crystal, case, method, remark, result
H2 adsorbed on Al-terminated Al3Ta(110) precovered with 8.6 Cl per nm², 1.4 nm² cell, rev-vdW-DF2, the surface itself rearranges; the layer has a lower arrangement that the search missed; may include a further rebuilding of the surface, sum of net atomic Bader charges over the adsorbate 0.00 e; adsorption-induced work function shift Δφ 0.00 eV; highest harmonic vibrational frequency of the adsorbate 4281 cm-1
vitreous Al2SiO5, "reaction Al-O + H2 → Al-H + H-O of one molecule with one Al-O bond, at one 1.87 Å bond picked as typical, with the attacked Al bonded to 5 O, and the leaving O to 4 Al at angles of 84°, 123° and 138° to the bond", rev-vdW-DF2 on r2SCAN+rVV10 geometries, the same calculation in r2SCAN+rVV10 missed its lab check on reaction energies; a learned potential made the glass; other bonds change too; the search is unsure in glasses with a metal, "reaction energy ΔE referenced to the isolated molecule and the bare glass, negative if favorable 2.23 eV"